DFT results

* PbAuI3 in #12: DFT (r2SCAN) average volume per atom 40.8 Å³/atom
* LaYBrCl2 in #12: DFT (r2SCAN) average volume per atom 29.6 Å³/atom